Relaxed structures from a DFT study of Be on Al's site at the As core of the 30° Shockley partial in AlAs (F-43m)

They can include metastable forms and reference structures, such as a clean host or a free molecule. Learned potentials proposed many of the starting structures, and made any amorphous part.

The defect in the dipole's cell (Al287As288Be, net moment 1 μB), relaxed in r2SCAN:
576
Lattice="21.4726 -19.6914 0.9582 20.3661 19.6914 -0.876 0 0 16.0645" pbc="T T T"
As 12.513 9.416 -0.377
Al 14.851 10.226 -0.255
Al 28.787 10.307 -0.313
As 17.215 6.139 -0.205
As 24.192 6.14 -0.173
Al 19.54 6.951 -0.172
Al 26.503 6.97 -0.23
As 19.515 9.409 -0.188
As 26.486 9.423 -0.234
Al 21.837 10.224 -0.182
As 14.879 12.691 -0.233
Al 17.215 13.506 -0.157
Al 24.162 13.493 -0.178
As 21.946 2.858 -0.09
Al 17.28 3.682 -0.137
Al 24.254 3.685 -0.116
As 21.841 12.683 -0.148
As 17.279 15.969 -0.071
As 24.177 15.954 -0.103
Al 15.225 0.401 0.04
Al 22.066 0.402 0.033
Al 19.616 16.803 -0.046
As 12.987 -0.486 0.127
Al 26.909 -2.866 0.228
Al 12.954 -2.966 0.284
As 29.34 -6.954 0.385
As 31.688 -3.6 0.375
Be 10.745 -6.285 0.473
Al 31.669 -6.092 0.476
As 10.774 -4.043 0.469
As 8.551 -6.96 0.589
Al 6.118 -2.914 0.709
Al 34.047 -2.852 0.812
As 6.153 -0.436 0.849
Al 3.918 0.439 0.954
As 41.282 -0.423 1.059
Al 38.989 0.417 1.118
As 34.259 -0.394 1.195
As 4.239 2.885 1.204
Al 6.602 3.678 1.271
As 6.655 6.142 1.373
Al 34.577 3.778 1.465
As 34.587 6.217 1.505
Al 9 6.929 1.554
Al 11.346 10.258 1.61
As 11.439 2.812 1.665
As 32.258 3.047 1.661
As 13.706 6.136 1.709
Al 29.951 7.032 1.653
As 29.942 9.466 1.67
As 9.604 -0.642 1.753
Al 13.761 3.673 1.784
Al 27.708 3.702 1.827
As 20.708 6.135 1.844
As 27.662 6.155 1.772
Al 16.038 6.952 1.79
Al 23.025 6.953 1.833
As 16.023 9.414 1.765
As 22.997 9.408 1.822
Al 18.353 10.227 1.819
Al 25.314 10.227 1.776
As 25.324 12.679 1.806
As 18.456 2.861 1.893
As 25.415 2.862 1.898
Al 20.772 3.678 1.905
As 18.369 12.689 1.853
Al 20.696 13.507 1.87
Al 23.069 16.799 1.931
As 23.256 -0.421 2.043
As 30.122 -0.421 2
Al 11.783 0.391 2.049
Al 25.557 0.408 2.011
As 20.745 15.968 1.954
As 16.302 -0.418 2.102
Al 18.602 0.407 2.055
Al 32.266 0.679 2.107
As 18.766 -16.813 2.199
Al 21.083 -15.983 2.164
As 21.145 -13.523 2.244
As 21.078 -3.691 2.182
Al 16.421 -2.878 2.208
Al 23.393 -2.876 2.186
Al 16.533 -12.674 2.302
Al 23.469 -12.706 2.253
As 16.528 -10.225 2.329
As 23.492 -10.244 2.282
Al 18.841 -9.415 2.284
Al 25.819 -9.432 2.326
As 18.817 -6.96 2.267
As 25.813 -6.969 2.299
Al 14.115 -6.179 2.338
Al 21.132 -6.148 2.251
As 14.131 -3.713 2.302
As 28.104 -3.685 2.278
Al 30.433 -2.855 2.328
Al 11.884 -9.378 2.448
As 11.802 -6.948 2.365
Al 28.141 -6.151 2.369
Al 9.592 -3.062 2.353
As 30.495 -10.281 2.47
As 32.84 -6.951 2.515
Al 7.288 -6.224 2.559
Al 35.186 -6.17 2.723
As 7.267 -3.766 2.664
Al 7.514 0.397 2.732
As 35.242 -3.703 2.806
Al 37.6 -2.893 2.902
As 2.844 -0.426 2.971
Al 0.556 0.419 3.028
As 37.823 -0.434 3.105
Al 35.547 0.41 3.181
As 7.822 2.814 3.264
As 35.682 2.876 3.435
Al 33.431 7.026 3.53
Al 10.189 3.585 3.606
As 10.182 6.072 3.591
As 12.513 9.414 3.642
Al 31.107 3.852 3.677
As 31.102 6.273 3.66
Al 12.511 6.935 3.695
Al 28.785 10.258 3.69
As 14.943 2.854 3.832
As 28.866 2.88 3.835
As 17.212 6.133 3.813
As 24.19 6.139 3.84
Al 19.538 6.949 3.845
Al 26.499 6.97 3.783
As 19.518 9.409 3.829
As 26.474 9.422 3.779
Al 14.848 10.23 3.762
Al 21.842 10.228 3.833
As 14.871 12.699 3.787
Al 24.183 13.506 3.828
As 21.945 2.858 3.923
Al 17.273 3.674 3.883
Al 24.248 3.684 3.898
As 21.857 12.689 3.865
Al 17.208 13.507 3.862
As 24.226 15.972 3.909
Al 22.089 0.404 4.039
Al 28.958 0.417 3.997
As 17.261 15.97 3.954
Al 19.597 16.801 3.973
As 19.793 -0.42 4.056
As 26.68 -0.425 4.057
Al 15.078 0.403 4.077
As 22.225 -16.811 4.167
Al 17.624 -15.978 4.223
Al 24.558 -15.985 4.178
As 17.602 -3.696 4.212
As 24.574 -3.697 4.218
Al 19.906 -2.877 4.181
As 12.745 -0.434 4.189
As 17.671 -13.519 4.296
As 24.627 -13.524 4.265
Al 19.988 -12.699 4.26
Al 26.962 -12.713 4.33
As 20 -10.239 4.289
As 26.994 -10.246 4.348
Al 15.366 -9.417 4.348
Al 22.321 -9.425 4.287
As 15.334 -6.969 4.327
As 22.304 -6.966 4.268
Al 17.642 -6.153 4.273
Al 24.627 -6.156 4.293
Al 12.95 -2.894 4.293
Al 26.894 -2.875 4.254
As 13.057 -10.229 4.423
As 29.341 -6.953 4.403
Al 10.712 -6.166 4.427
As 31.701 -3.61 4.396
Al 29.329 -9.433 4.454
Al 31.673 -6.103 4.494
As 10.642 -3.668 4.49
As 8.402 -6.986 4.596
Al 6.189 -2.91 4.71
Al 34.072 -2.875 4.812
As 6.439 -0.439 4.813
Al 4.102 0.408 4.939
As 41.212 -0.425 5.088
Al 32.233 0.68 5.083
As 34.376 -0.432 5.182
Al 38.922 0.42 5.157
As 4.269 2.867 5.211
Al 6.619 3.669 5.269
As 6.664 6.136 5.377
Al 34.582 3.776 5.464
As 34.586 6.217 5.522
As 32.273 3.028 5.643
Al 9.005 6.93 5.564
Al 11.347 10.259 5.626
As 11.397 2.786 5.706
As 13.695 6.119 5.73
Al 29.945 7.031 5.689
As 29.936 9.467 5.693
Al 13.739 3.651 5.811
Al 27.694 3.706 5.833
As 27.654 6.158 5.788
Al 16.03 6.943 5.806
Al 23.025 6.95 5.85
As 16.02 9.408 5.779
As 22.994 9.405 5.839
Al 18.351 10.224 5.833
Al 25.311 10.217 5.798
As 25.301 12.67 5.833
As 18.462 2.861 5.907
As 25.403 2.861 5.913
Al 20.777 3.677 5.922
As 20.709 6.133 5.86
As 18.372 12.686 5.864
Al 20.699 13.506 5.879
Al 23.074 16.804 5.931
As 30.229 -0.384 5.986
Al 18.619 0.406 6.04
Al 25.518 0.407 6.048
As 20.75 15.969 5.959
As 16.324 -0.423 6.055
As 23.228 -0.426 6.072
As 18.749 -16.812 6.221
Al 21.071 -15.982 6.184
As 21.072 -3.694 6.205
Al 16.432 -2.881 6.209
Al 23.386 -2.88 6.207
As 21.139 -13.522 6.262
Al 16.533 -12.677 6.32
Al 23.463 -12.7 6.271
As 16.527 -10.226 6.35
As 23.49 -10.239 6.299
Al 18.84 -9.417 6.303
Al 25.819 -9.428 6.345
As 18.811 -6.961 6.286
As 25.816 -6.963 6.316
Al 14.178 -6.175 6.345
Al 21.128 -6.151 6.27
As 14.137 -3.716 6.284
As 28.117 -3.673 6.294
Al 30.448 -2.829 6.337
Al 11.658 0.382 6.271
Al 11.896 -9.443 6.442
As 11.874 -7.002 6.427
Al 28.146 -6.142 6.388
As 30.497 -10.281 6.484
As 32.838 -6.95 6.536
Al 7.248 -6.222 6.629
Al 9.545 -3.023 6.622
Al 35.18 -6.157 6.747
As 7.236 -3.775 6.719
As 35.223 -3.686 6.845
Al 37.58 -2.878 6.927
As 2.871 -0.417 6.914
Al 0.575 0.419 6.995
Al 7.373 0.431 6.956
As 37.736 -0.414 7.147
As 9.543 -0.615 7.255
Al 35.439 0.456 7.277
As 7.782 2.855 7.302
As 35.655 2.907 7.465
Al 10.167 3.604 7.637
As 10.174 6.086 7.61
Al 33.426 7.019 7.555
Al 31.103 3.774 7.685
As 31.111 6.218 7.667
Al 12.508 6.94 7.712
As 12.514 9.417 7.658
Al 28.774 10.24 7.72
As 14.966 2.857 7.846
As 28.843 2.89 7.839
As 17.217 6.141 7.828
Al 26.495 6.956 7.809
As 19.516 9.41 7.846
As 26.467 9.408 7.8
Al 14.851 10.231 7.776
As 14.878 12.698 7.798
As 21.943 2.855 7.944
Al 17.285 3.685 7.896
Al 24.25 3.679 7.923
As 24.185 6.134 7.861
Al 19.542 6.952 7.862
Al 21.838 10.224 7.851
As 21.84 12.683 7.884
Al 17.215 13.51 7.874
Al 24.158 13.496 7.854
As 24.175 15.956 7.929
As 26.715 -0.416 8.045
Al 29.002 0.447 7.958
As 17.275 15.973 7.959
Al 19.612 16.805 7.983
As 19.757 -0.417 8.082
Al 15.237 0.412 8.073
Al 22.063 0.399 8.068
As 22.231 -16.812 8.174
Al 17.608 -15.978 8.247
Al 24.565 -15.987 8.181
As 17.586 -3.69 8.233
As 24.579 -3.694 8.232
Al 19.894 -2.874 8.2
As 12.993 -0.464 8.16
As 17.667 -13.519 8.316
As 24.63 -13.526 8.272
Al 19.984 -12.699 8.278
Al 26.967 -12.723 8.339
As 20.001 -10.24 8.307
Al 22.321 -9.426 8.305
As 22.304 -6.966 8.284
Al 24.628 -6.154 8.309
Al 17.643 -6.149 8.297
Al 13.015 -2.931 8.314
Al 26.899 -2.867 8.267
As 26.995 -10.254 8.362
Al 15.361 -9.418 8.368
As 15.332 -6.964 8.362
As 29.339 -6.957 8.419
As 31.691 -3.605 8.414
As 13.045 -10.224 8.456
Al 29.329 -9.436 8.469
Al 10.75 -6.311 8.497
Al 31.668 -6.094 8.511
As 10.778 -3.899 8.502
As 8.404 -7.012 8.624
Al 6.111 -2.907 8.74
Al 34.046 -2.819 8.853
As 6.153 -0.432 8.88
Al 3.915 0.44 8.985
As 41.265 -0.42 9.084
Al 38.964 0.415 9.143
As 34.199 -0.37 9.235
As 4.238 2.884 9.236
Al 6.6 3.681 9.304
As 6.654 6.144 9.406
Al 34.54 3.769 9.508
As 34.581 6.213 9.546
Al 9.001 6.931 9.587
Al 11.346 10.261 9.643
As 11.44 2.815 9.698
As 32.236 3.024 9.67
As 13.707 6.138 9.742
Al 29.954 7.018 9.696
As 29.94 9.458 9.711
As 9.599 -0.623 9.788
Al 13.763 3.676 9.818
As 27.663 6.148 9.808
Al 16.039 6.954 9.822
As 16.023 9.416 9.796
Al 25.313 10.221 9.82
As 25.306 12.676 9.847
As 18.457 2.86 9.927
As 25.418 2.859 9.934
Al 20.774 3.677 9.941
Al 27.716 3.692 9.875
As 20.708 6.133 9.878
Al 23.025 6.95 9.87
As 22.996 9.406 9.856
Al 18.353 10.23 9.851
As 18.369 12.691 9.884
Al 20.696 13.508 9.904
As 30.079 -0.431 9.97
As 20.742 15.97 9.985
Al 23.066 16.8 9.965
As 16.305 -0.417 10.137
As 23.253 -0.423 10.079
Al 11.787 0.397 10.089
Al 18.607 0.407 10.092
Al 25.554 0.404 10.052
As 18.755 -16.815 10.231
Al 21.074 -15.985 10.195
As 21.076 -3.693 10.216
Al 16.432 -2.876 10.246
Al 23.39 -2.878 10.221
As 21.141 -13.526 10.275
Al 16.525 -12.679 10.338
Al 23.466 -12.709 10.285
As 23.489 -10.247 10.314
Al 18.839 -9.417 10.318
As 18.813 -6.961 10.305
As 25.808 -6.974 10.331
Al 21.13 -6.15 10.286
As 14.136 -3.709 10.344
As 28.094 -3.693 10.311
Al 30.414 -2.837 10.348
Al 32.21 0.673 10.333
As 16.527 -10.228 10.366
Al 25.816 -9.436 10.359
Al 14.174 -6.17 10.389
Al 28.135 -6.153 10.403
Al 9.572 -3.027 10.438
As 30.496 -10.28 10.502
Al 11.897 -9.44 10.502
As 11.873 -6.997 10.543
As 32.84 -6.948 10.549
Al 7.254 -6.211 10.653
As 7.257 -3.759 10.7
Al 35.184 -6.16 10.755
As 35.24 -3.696 10.839
Al 7.505 0.407 10.768
Al 37.596 -2.884 10.934
As 2.839 -0.424 11.001
As 37.814 -0.428 11.134
Al 0.548 0.419 11.054
Al 35.517 0.384 11.226
As 7.82 2.82 11.297
As 35.664 2.863 11.468
Al 10.19 3.586 11.641
As 10.182 6.073 11.624
Al 33.428 7.024 11.577
Al 31.141 3.835 11.714
As 31.104 6.263 11.7
Al 12.511 6.937 11.728
As 12.513 9.415 11.674
Al 28.788 10.254 11.743
As 17.212 6.134 11.845
Al 26.504 6.966 11.822
As 26.476 9.419 11.817
Al 14.848 10.232 11.794
As 14.87 12.7 11.817
As 14.943 2.854 11.866
As 28.89 2.863 11.867
Al 17.273 3.674 11.916
Al 24.256 3.681 11.936
As 24.194 6.137 11.876
Al 19.538 6.95 11.879
As 19.518 9.41 11.861
Al 21.841 10.229 11.868
As 21.857 12.69 11.901
Al 17.206 13.51 11.894
Al 24.182 13.507 11.879
As 24.223 15.973 11.943
Al 28.992 0.388 12.017
As 21.95 2.857 11.958
As 17.26 15.972 11.984
Al 19.595 16.802 12.005
As 19.798 -0.42 12.093
As 26.693 -0.423 12.091
Al 15.079 0.403 12.112
Al 22.096 0.403 12.079
As 22.221 -16.811 12.197
Al 24.554 -15.985 12.209
Al 19.907 -2.876 12.217
As 12.745 -0.435 12.225
Al 17.602 -15.986 12.255
As 17.668 -13.524 12.329
As 24.626 -13.524 12.296
Al 19.983 -12.702 12.292
As 19.999 -10.242 12.323
Al 22.319 -9.427 12.319
As 22.303 -6.967 12.301
Al 17.643 -6.153 12.317
Al 24.626 -6.157 12.326
As 17.603 -3.696 12.251
As 24.573 -3.698 12.25
Al 12.951 -2.895 12.344
Al 26.892 -2.871 12.285
Al 26.961 -12.713 12.363
As 26.995 -10.245 12.38
Al 15.365 -9.417 12.386
As 15.335 -6.968 12.391
As 29.344 -6.95 12.433
As 31.706 -3.59 12.418
As 13.059 -10.23 12.49
Al 29.33 -9.429 12.486
Al 31.673 -6.083 12.522
As 10.643 -3.668 12.542
As 8.401 -6.99 12.649
Al 10.713 -6.167 12.582
Al 6.186 -2.908 12.759
As 6.436 -0.437 12.847
Al 34.085 -2.853 12.852
Al 32.285 0.671 12.93
Al 4.098 0.409 12.971
As 41.215 -0.424 13.119
Al 38.925 0.418 13.182
As 4.267 2.868 13.242
As 34.424 -0.442 13.271
Al 6.618 3.669 13.304
As 6.664 6.136 13.41
Al 34.57 3.773 13.498
As 34.593 6.215 13.559
Al 9.005 6.931 13.597
As 11.395 2.781 13.739
As 32.287 3 13.691
Al 29.952 7.034 13.725
As 29.943 9.468 13.739
Al 11.346 10.263 13.657
Al 13.737 3.648 13.844
As 13.694 6.117 13.762
As 27.664 6.152 13.823
Al 16.029 6.942 13.838
As 16.019 9.406 13.81
Al 25.314 10.222 13.838
As 18.462 2.86 13.94
As 25.418 2.86 13.949
Al 27.716 3.696 13.857
As 20.71 6.134 13.892
Al 23.027 6.951 13.882
As 22.997 9.406 13.871
Al 18.35 10.223 13.865
As 18.37 12.685 13.896
As 25.318 12.673 13.873
Al 20.697 13.507 13.914
As 30.288 -0.362 14.018
Al 20.777 3.678 13.954
As 20.749 15.969 13.991
Al 23.074 16.804 13.967
As 16.323 -0.426 14.089
As 23.246 -0.423 14.111
Al 18.617 0.405 14.073
Al 25.544 0.405 14.085
As 18.747 -16.813 14.248
Al 21.068 -15.982 14.213
As 21.076 -3.692 14.239
Al 16.422 -2.885 14.246
Al 23.39 -2.878 14.24
As 21.139 -13.522 14.292
Al 23.463 -12.7 14.303
As 23.491 -10.239 14.33
Al 18.841 -9.415 14.336
As 18.816 -6.96 14.325
As 25.818 -6.962 14.347
Al 21.131 -6.149 14.304
As 14.132 -3.722 14.328
As 28.122 -3.671 14.321
Al 11.653 0.376 14.311
Al 16.533 -12.674 14.352
As 16.529 -10.224 14.386
Al 25.82 -9.427 14.377
Al 14.116 -6.186 14.397
Al 28.148 -6.138 14.416
Al 30.447 -2.798 14.352
As 30.497 -10.28 14.515
Al 11.885 -9.379 14.495
As 11.811 -6.951 14.609
As 32.837 -6.946 14.564
Al 7.283 -6.234 14.721
Al 9.564 -3.057 14.707
Al 35.182 -6.164 14.781
As 7.239 -3.78 14.753
As 35.232 -3.699 14.877
As 2.872 -0.417 14.948
Al 37.586 -2.88 14.962
Al 0.577 0.42 15.027
Al 7.379 0.422 14.992
As 37.779 -0.42 15.195
As 9.545 -0.633 15.29
Al 35.494 0.453 15.289
As 7.783 2.849 15.334
As 35.671 2.904 15.492
As 10.173 6.084 15.642
Al 33.427 7.032 15.58
Al 10.166 3.602 15.669
Al 31.123 3.77 15.696
As 31.119 6.214 15.708
Al 12.507 6.939 15.743
As 14.962 2.85 15.878
As 28.862 2.891 15.879
Al 29.054 0.449 15.975
As 19.759 -0.416 16.114
As 26.756 -0.411 16.091
As 22.231 -16.811 16.204
Al 24.565 -15.987 16.213
Al 19.893 -2.872 16.232
Al 17.619 -15.976 16.278
As 17.673 -13.517 16.346
As 24.631 -13.526 16.304
Al 19.988 -12.697 16.31
As 20.004 -10.238 16.339
Al 22.323 -9.423 16.337
As 22.31 -6.963 16.317
Al 24.633 -6.15 16.34
Al 17.633 -6.149 16.328
As 17.586 -3.69 16.266
As 24.586 -3.69 16.264
Al 26.967 -12.723 16.372
As 26.996 -10.253 16.394
Al 15.352 -9.409 16.4
As 15.326 -6.958 16.394
As 13.041 -10.216 16.489
Al 29.329 -9.434 16.5
